First-principles data

We ran r²SCAN+rVV10 on HfO2 in the antipolar Pbca structure, dual-substituted on the cation sublattice with 12.5% Sc and 6.25% Mo (unstressed, disorder represented by a single Hf26Sc4Mo2O64 quasirandom cell) and found that its effective coordination number of Sc is 6.7, its mean bond length of Sc is 2.159 Å, its effective coordination number of Hf is 6.7, its mean bond length of Hf is 2.128 Å, its effective coordination number of Mo is 6.0 and its mean bond length of Mo is 1.953 Å. We ran HISS on a Ga vacancy near the interface of SiO2 on the polar faces of GaN (1.2 Å into the GaN from interface 2, the N face, (000-1), of GaN against SiO2, at a site bonded to 4 N, Fermi level at the VBM of GaN, against α-Ga) (remark: one site in one model; the defect moves or rebonds away from this site; a hybrid's energy for a metal is a doubtful reference; not checked against measurements) and found that its formation energy (charge -1) is 8.59 eV and its formation energy (charge -2) is 10.75 eV. When Si3H8 adsorbed on a silicon-terminated NbSi2(10-12) slab precovered with 6.5 bromine atoms per nm² (supercell area of 1.53 nm²) is calculated with rev-vdW-DF2 (remark: the surface itself rearranges; an adsorbed state may be short-lived), the longest Si-H bond length within the adsorbate is 1.50 Å and the Si-Si bond length within the adsorbate is 2.35 Å. We ran PW6B95-D3(BJ)//ωB97X-D3(BJ) on the gas-phase reaction of TaF5 with CH3C(O)OH to form Ta(CH3C(O)O)F4 by proton transfer and HF elimination (remark: the same calculation in ωB97M-V missed its lab check on activation energies; the saddle lies below the separated products) and found that its activation enthalpy at 298 K (from separated reactants, singlet path) is -19.1 kJ/mol.